{"formula": "SiSTe", "sg": "No. 14", "xc": "rVV10", "directional harmonic mean hole mass ⟨1/mh*⟩⁻¹ [m_0]": 1.258}
{"formula": "K2SF6", "sg": "No. 225", "xc": "DFT-r2SCAN", "remark": "doubtful", "directional harmonic mean hole mass ⟨1/mh*⟩⁻¹ [m_0]": 4.728}